Calculated properties

| Crystal | Space group | System | Method | Remark | Result |
|---|---|---|---|---|---|
| BiSr | #63 | - | DFT (r2SCAN) | - | calculated E_gap 0.00 eV |
| CaO6PbZr2 | #123 | - | DFT-PBEsol | doubtful: it includes the strain energy of another functional's geometry | heat of formation -2.86 eV per atom |
| Al2Mo | #123 | under biaxial strain of +0.75% in the (001) plane | DFT-PBE | - | mean atomic volume 19.4 A^3/atom |
| Li3S2Se | #123 | at a pressure of 10 GPa | DFT-PBE | - | change in cell volume -14.32 % |
| hexagonal GeMnNi | #194 | - | DFT (r2SCAN) | - | electronic density of states near the Fermi level (within about 0.2 eV) 0.562 states/eV per atom; spin polarization near the Fermi level -45.68 %; maximum local spin moment 3.606 Bohr magnetons |
| ordered Ga0.5Al0.5P | #156 | +1.5% axial strain in the [11-20] direction | optB88-vdW | - | orientationally averaged effective hole mass (harmonic average) 0.302 mₑ |
| CHfNNb | #156 | - | PET-OMat-S (machine-learned potential) | - | bulk elastic modulus 251 GPa |
| AuNiSn2 | #187 | under biaxial strain of -1.2% in the (0001) plane | AM05 | - | mean atomic volume 19.3 A^3/atom |
| GeSeSn2Te2 | #164 | under biaxial strain of -1.6% in the (0001) plane | BLYP | - | average in-plane stress (tensile positive) -1.156 GPa |
| Be2N4SiSn | #121 | - | SevenNet-0+D3(BJ) (machine-learned potential) | - | mean atomic volume 9.5 A^3/atom |
| Hf2N5Nb2Zr | #71 | - | SevenNet-0 (machine-learned potential) | - | minimum optical phonon frequency ω_min at the Γ point (imaginary modes negative) -159.9 cm-1 |
| Ni3P6Pb2Si3 | #217 | - | DFT-PBE | - | maximum local spin moment 0.220 Bohr magnetons |
| GaTe | - | sheet, with the lattice vectors of GaSe | HSE06@PBE | - | calculated E_gap 1.32 eV |
| W2TiN3 | P-6m2 | - | DFT-PBEsol | - | mean atomic volume 9.9 A^3/atom |
| Ag2AlCu | #123 | at a pressure of 8 GPa | MACE-MPA-0 (machine-learned potential) | - | minimum optical phonon frequency ω_min at the Γ point (imaginary modes negative) 102.1 cm-1 |
| CdSSeZn | #156 | - | rSCAN | - | heat of formation -0.81 eV per atom |
| BaNbS3 | P63/mmc | - | DFT-PBE | - | calculated E_gap 0.00 eV |
| Ag2NiSn | #31 | under biaxial strain of -1.6% in the (010) plane | PET-OMat-S (machine-learned potential) | - | mean atomic volume 16.9 A^3/atom |
| Ba2LaO8Ti3 | #123 | - | MACE-MPA-0 (machine-learned potential) | - | arithmetic mean of the Voigt and Reuss shear moduli 74.11 GPa; aggregate Young's modulus Y (VRH) 189.0 GPa; elastic tensor component C11 267.8 GPa; elastic tensor component C12 125.8 GPa; elastic tensor component C13 86.65 GPa; elastic tensor component C33 172.7 GPa |
| C3Ge3PbSi5 | #156 | - | DFT-PBEsol | - | mass per unit volume 4.960 g/cm^3; mean NN distance 2.084 angstrom; cell length a 3.593 angstrom; c lattice constant 18.01 angstrom; mean Pb-site bond distance (CN = 3) 2.241 angstrom |
| MgAgZnGe | F-43m | - | DFT-PBE | - | calculated E_gap 0.00 eV |
| Co8Ta3Ti | #156 | - | DFT (LDA) | - | electronic density of states near the Fermi level (within about 0.4 eV) 1.383 states/eV per atom |
| CN2Nb3Ru | #107 | at a pressure of 6 GPa | MACE-MPA-0 (machine-learned potential) | - | mean atomic volume 11.5 A^3/atom |
| ordered Sn0.1Si0.9 | #82 | - | DFT-PBEsol | doubtful | electron effective mass m* 0.26 mₑ |
| InGa2P2As | P3m1 | at 6 GPa | HSE06@PBE | - | calculated E_gap 1.36 eV |
| TiTaNbC3 | I4mm | - | DFT-PBEsol | - | ρλ along the c-axis 8.527 10⁻¹⁶ Ω m² |
| 3R-CuO2Y | - | at a pressure of 1.5 GPa | MACE-MPA-0+D3(BJ) (machine-learned potential) | - | mean atomic volume 15.4 A^3/atom |
| O6PbRu2Sr | #225 | at a pressure of 6 GPa | DFT-PBE | doubtful: the run may have ended in a false, metastable or unconverged electronic or spin state | total magnetic moment per atom 0.00 μB per atom |
| GaAl2 | P-3m1 | +1.2% biaxial strain in the (0001) plane | DFT (LDA) | without LO-TO splitting | highest optical phonon frequency at Γ 279 cm-1 |
| HfNb3O8 | #44 | - | r²SCAN+rVV10 | - | heat of formation -3.04 eV per atom |
| BeMn2GeO4 | C2221 | - | PBE+U | - | cell length a 6.805 angstrom; unit-cell parameter b 9.275 angstrom; c lattice constant 6.641 angstrom |
| GeO8Si2Sn | #47 | under biaxial strain of +1% in the (001) plane | PBE0@PBE | - | calculated E_gap 4.51 eV |